First-principles data

Task: estimate the r²SCAN, quasi-harmonic to first order result for gamma-YDS (#14).
Answer: mean linear thermal expansion at 300 K by r2SCAN 1.6 10⁻⁶/K, mean linear thermal expansion from 300 to 1000 K by r2SCAN 2.8 10⁻⁶/K, mean Grüneisen parameter at 300 K by r2SCAN 0.30 and thermal pressure coefficient at 300 K by r2SCAN 0.66 MPa/K
When Y2Si2O7 (P21/c) is measured, the linear thermal expansion coefficient is 4 10⁻⁶/K (γ, approximate).

Task: estimate the r²SCAN, quasi-harmonic to first order result for aluminum orthotantalate (#109).
Answer: mean linear thermal expansion at 300 K by r2SCAN 4.8 10⁻⁶/K, mean linear thermal expansion from 300 to 1000 K by r2SCAN 6.3 10⁻⁶/K, mean Grüneisen parameter at 300 K by r2SCAN 1.17 and thermal pressure coefficient at 300 K by r2SCAN 3.33 MPa/K

Q: What does r²SCAN, quasi-harmonic to first order give for MgMnNi4Ge2 (Fd-3m)?
A: The mean linear thermal expansion at 300 K by r2SCAN is 17.3 10⁻⁶/K, the mean linear thermal expansion from 300 to 1000 K by r2SCAN is 18.1 10⁻⁶/K, the mean Grüneisen parameter at 300 K by r2SCAN is 2.43 and the thermal pressure coefficient at 300 K by r2SCAN is 7.74 MPa/K.

Task: estimate the r²SCAN, quasi-harmonic to first order result for calcium dioxide (#15).
Answer: mean linear thermal expansion at 300 K by r2SCAN 13.2 10⁻⁶/K, mean linear thermal expansion from 300 to 1000 K by r2SCAN 14.9 10⁻⁶/K, mean Grüneisen parameter at 300 K by r2SCAN 1.47 and thermal pressure coefficient at 300 K by r2SCAN 3.92 MPa/K

Q: What does r²SCAN, quasi-harmonic to first order give for BeGa2O4 (#148)?
A: The mean linear thermal expansion at 300 K by r2SCAN is 1.5 10⁻⁶/K, the mean linear thermal expansion from 300 to 1000 K by r2SCAN is 3.4 10⁻⁶/K, the mean Grüneisen parameter at 300 K by r2SCAN is 0.28 and the thermal pressure coefficient at 300 K by r2SCAN is 0.69 MPa/K.

Task: estimate the r²SCAN, quasi-harmonic to first order result for Co5Te8 (#164).
Answer: mean linear thermal expansion at 300 K by r2SCAN 12.4 10⁻⁶/K, mean linear thermal expansion from 300 to 1000 K by r2SCAN 12.8 10⁻⁶/K, mean Grüneisen parameter at 300 K by r2SCAN 1.14 and thermal pressure coefficient at 300 K by r2SCAN 2.10 MPa/K

Q: What does r²SCAN, quasi-harmonic to first order give for BeW6O12 (#146)?
A: The mean linear thermal expansion at 300 K by r2SCAN is 3.6 10⁻⁶/K, the mean linear thermal expansion from 300 to 1000 K by r2SCAN is 4.7 10⁻⁶/K, the mean Grüneisen parameter at 300 K by r2SCAN is 0.67 and the thermal pressure coefficient at 300 K by r2SCAN is 1.62 MPa/K.

Task: estimate the r²SCAN, quasi-harmonic to first order result for NbBO4 (#141).
Answer: mean linear thermal expansion at 300 K by r2SCAN 3.3 10⁻⁶/K, mean linear thermal expansion from 300 to 1000 K by r2SCAN 4.9 10⁻⁶/K, mean Grüneisen parameter at 300 K by r2SCAN 0.94 and thermal pressure coefficient at 300 K by r2SCAN 2.63 MPa/K

Task: estimate the r²SCAN, quasi-harmonic to first order result for zinc metaborate (#82).
Answer: mean linear thermal expansion at 300 K by r2SCAN 4.0 10⁻⁶/K, mean linear thermal expansion from 300 to 1000 K by r2SCAN 6.1 10⁻⁶/K, mean Grüneisen parameter at 300 K by r2SCAN 0.86 and thermal pressure coefficient at 300 K by r2SCAN 2.32 MPa/K

Task: estimate the r²SCAN, quasi-harmonic to first order result for MnAg4 (#87).
Answer: mean linear thermal expansion at 300 K by r2SCAN 19.0 10⁻⁶/K, mean Grüneisen parameter at 300 K by r2SCAN 2.36 and thermal pressure coefficient at 300 K by r2SCAN 5.64 MPa/K

Task: estimate the r²SCAN, quasi-harmonic to first order result for TiNiB (#63).
Answer: mean linear thermal expansion at 300 K by r2SCAN 8.1 10⁻⁶/K, mean linear thermal expansion from 300 to 1000 K by r2SCAN 9.5 10⁻⁶/K, mean Grüneisen parameter at 300 K by r2SCAN 1.66 and thermal pressure coefficient at 300 K by r2SCAN 5.19 MPa/K

Q: What does r²SCAN+rVV10, quasi-harmonic to first order give for Fe3RuS8 (#10)?
A: The mean linear thermal expansion at 300 K by r2SCAN is 7.4 10⁻⁶/K, the mean linear thermal expansion from 300 to 1000 K by r2SCAN is 8.5 10⁻⁶/K, the mean Grüneisen parameter at 300 K by r2SCAN is 1.45 and the thermal pressure coefficient at 300 K by r2SCAN is 3.53 MPa/K.